Calculated properties

r²SCAN+SOC predicts that Sr4AsSe2I (P2/m) has a SOC-corrected r2SCAN band gap of 0.83 eV.

r²SCAN+SOC predicts that Ca3InSb3 (Pnma) has a SOC-corrected r2SCAN band gap of 0.28 eV.

r²SCAN+SOC predicts that Mg(IO3)2 (P21) has a SOC-corrected r2SCAN band gap of 3.97 eV.

r²SCAN+SOC predicts that LiAlTeSe (Cc) has a SOC-corrected r2SCAN band gap of 2.80 eV.

r²SCAN+SOC gives Rb4GeS4 (P42/nmc) a SOC-corrected r2SCAN band gap of 2.96 eV.

r²SCAN+SOC predicts that BaYAgTe3 (C2/m) has a SOC-corrected r2SCAN band gap of 0.70 eV.

r²SCAN+SOC predicts that La6UO12 (R-3) has a SOC-corrected r2SCAN band gap of 2.11 eV.

r²SCAN+SOC predicts that Cs2Ca2US6 (C2/m) has a SOC-corrected r2SCAN band gap of 1.18 eV.

r²SCAN+SOC predicts that orthorhombic KCdF3 has a SOC-corrected r2SCAN band gap of 4.10 eV.

r²SCAN+SOC predicts that Nb2FePtSn2 (I-42d) has a SOC-corrected r2SCAN band gap of 0.68 eV.

r²SCAN+SOC predicts that Hg3H2As2O8 (C2/c) has a SOC-corrected r2SCAN band gap of 2.70 eV.

r²SCAN+SOC predicts that PbZrCl6 (C2/m) has a SOC-corrected r2SCAN band gap of 3.16 eV.

r²SCAN+SOC gives LiMg4Os2H13 (P63/mmc) a SOC-corrected r2SCAN band gap of 3.61 eV.

r²SCAN+SOC predicts that C16H13BF2O3 (P-1) has a SOC-corrected r2SCAN band gap of 1.91 eV.

r²SCAN+SOC predicts that SrGeTe3 (P21/c) has a SOC-corrected r2SCAN band gap of 0.54 eV.

r²SCAN+SOC gives IrTaO4 (I41md) a SOC-corrected r2SCAN band gap of 1.25 eV.

r²SCAN+SOC gives RbTlCdBr4 (P21/m) a SOC-corrected r2SCAN band gap of 3.80 eV.

r²SCAN+SOC gives Na2RhCuH6 (P-3m1) a SOC-corrected r2SCAN band gap of 0.78 eV.

r²SCAN+SOC gives LiAlBr4 (P-42c) a SOC-corrected r2SCAN band gap of 5.01 eV.

r²SCAN+SOC gives NH4NaSO4·2H2O (P212121) a SOC-corrected r2SCAN band gap of 5.81 eV.

r²SCAN+SOC predicts that RbAgO2 (Cmcm) has a SOC-corrected r2SCAN band gap of 1.46 eV.

r²SCAN+SOC gives In2WO6 (P212121) a SOC-corrected r2SCAN band gap of 3.16 eV.

r²SCAN+SOC predicts that Sr2Ca(BO3)2 (C2/m) has a SOC-corrected r2SCAN band gap of 4.59 eV.

r²SCAN+SOC predicts that NaMg2(SO3)2(OH)·H2O (P-1) has a SOC-corrected r2SCAN band gap of 5.41 eV.

r²SCAN+SOC predicts that BaLaCuS3 (Cmcm) has a SOC-corrected r2SCAN band gap of 1.57 eV.

r²SCAN+SOC gives GaVO4 (C2/m) a SOC-corrected r2SCAN band gap of 2.56 eV.

r²SCAN+SOC gives CsTl2MgF5 (Immm) a SOC-corrected r2SCAN band gap of 4.02 eV.

r²SCAN+SOC predicts that KPbRhO4 (Imma) has a SOC-corrected r2SCAN band gap of 0.74 eV.

r²SCAN+SOC gives BiCd2O2(AsO4) (Cmc21) a SOC-corrected r2SCAN band gap of 2.86 eV.

r²SCAN+SOC gives CsAgAl2Br8 (P-3) a SOC-corrected r2SCAN band gap of 3.72 eV.

r²SCAN+SOC predicts that La2CuInS5 (Pnma) has a SOC-corrected r2SCAN band gap of 1.16 eV.

r²SCAN+SOC gives K2Tl3Br5 (C2/m) a SOC-corrected r2SCAN band gap of 2.55 eV.